Calculated properties

Within MACE-MPA-0 (machine-learned potential), the ZnBe3O4(100) surface (I-42m) (d_slab = 8.0 Å) is found to have a surface energy of 2.7 J/m².

The (101) surface of RbSrCl2Br (P4/mbm) (4.7 Å film) was studied in PET-MAD-S 1.6 (machine-learned potential), where its surface energy equals 0.3 J/m².

the IrLi2Si3(10-10) surface (P6_3/mmc) (d_slab = 8.6 Å) was studied in vdW-DF2 (remark: doubtful: it includes the strain energy of another functional's geometry), where its surface energy equals 0.7 J/m².

Within HSE06, the (10-10) surface of layered LiMoO2 (R-3m) (4.0 Å film) (remark: doubtful: it includes the strain energy of another functional's geometry) is found to have a surface energy of 1.6 J/m².

the Zn2RuSc2(101) surface (I4/mmm) (d_slab = 6.3 Å) was studied in HSE06 (remark: doubtful: it includes the strain energy of another functional's geometry), where its surface energy equals 1.8 J/m².

the W8V(110) surface (I4/mmm) (d_slab = 6.6 Å) was studied in HSEsol (remark: doubtful: it includes the strain energy of another functional's geometry), where its surface energy equals 4.1 J/m².

The (10-10) surface of YRuCo2Ga4 (R-3m) (3.5 Å film) was studied in HSE06 (remark: doubtful: it includes the strain energy of another functional's geometry), where its surface energy equals 1.3 J/m².

Within r2SCAN+SOC, the (100) surface of Zr5Ru (C2/m) (10.2 Å film) (remark: doubtful: it includes the strain energy of another functional's geometry) is found to have a surface energy of 1.6 J/m².

Within HISS, the InCd2NaS4(100) surface (I-42m) (d_slab = 12.1 Å) (remark: doubtful: it includes the strain energy of another functional's geometry) is found to have a surface energy of 0.6 J/m².

the CdBeSe2(010) surface (Pmc2_1) (d_slab = 13.9 Å) was studied in PBEsol, where its surface energy equals 0.4 J/m².

Within LDA, the ZrHfN2O(100) surface (I4mm) (d_slab = 4.0 Å) (remark: doubtful: it includes the strain energy of another functional's geometry) is found to have a surface energy of 1.2 J/m².

the Zn6NbTi5(001) surface (Immm) (d_slab = 11.9 Å) was studied in r2SCAN (remark: doubtful), where its surface energy equals 1.8 J/m².

Within HSE06, the CuIr(101) surface (P4/nmm) (d_slab = 10.1 Å) (remark: doubtful: it includes the strain energy of another functional's geometry) is found to have a surface energy of 2.4 J/m².

Within PET-OMat-S (machine-learned potential), the PtHf6Te2(10-10) surface (P-62m) (d_slab = 6.6 Å) is found to have a surface energy of 1.0 J/m².

Within PBEsol+D3, the AlInSb2(11-20) surface (R3m) (d_slab = 9.0 Å) (remark: doubtful: it includes the strain energy of another functional's geometry) is found to have a surface energy of 0.7 J/m².

Within PET-OMat-S (machine-learned potential), the IrMoTi3(001) surface (Cmcm) (d_slab = 8.8 Å) is found to have a surface energy of 2.1 J/m².

Within LDA, the (100) surface of Ag3Cu (P4/nmm) (7.1 Å film) (remark: doubtful: it includes the strain energy of another functional's geometry) is found to have a surface energy of 1.7 J/m².

The (010) surface of MgLa2PtO6 (P21/c) (5.6 Å film) was studied in PBEsol, where its surface energy equals 1.5 J/m².

Within SevenNet-0 (machine-learned potential), the Al2CuNiRu(100) surface (I4mm) (d_slab = 5.9 Å) is found to have a surface energy of 2.0 J/m².

the PtCoFe2B2(110) surface (Fmm2) (d_slab = 5.5 Å) was studied in HSE06 (remark: doubtful: it includes the strain energy of another functional's geometry), where its surface energy equals 2.0 J/m².

Within MACE-MPA-0 (machine-learned potential), the SnInCu(100) surface (P4/nmm) (d_slab = 9.0 Å) is found to have a surface energy of 0.5 J/m².

the Sc5SbSe5(100) surface (C2/m) (d_slab = 17.3 Å) was studied in HSE06 (remark: doubtful: it includes the strain energy of another functional's geometry), where its surface energy equals 1.2 J/m².

the Sn2Ni3Cu2(010) surface (Cm) (d_slab = 3.9 Å) was studied in r2SCAN, where its surface energy equals 1.2 J/m².

Within HSE06, the (100) surface of Ca3Ag2Zn (Cmmm) (10.2 Å film) (remark: doubtful: it includes the strain energy of another functional's geometry) is found to have a surface energy of 0.6 J/m².